| Formula | Space group | Method | Ta 5d electron count per atom (filled states) | Occupied Ta 5d band centre relative to E$_F$ [eV] | Mo 4d electron count per atom (filled states) | Occupied Mo 4d band centre relative to E$_F$ [eV] | Cr 3d electron count per atom (filled states) | Occupied Cr 3d band centre relative to E$_F$ [eV] |
|---|---|---|---|---|---|---|---|---|
| Ta$_4$MoCr | P4/mmm | DFT-r2SCAN | 4.0 | -1.97 | 5.4 | -2.00 | 5.2 | -1.41 |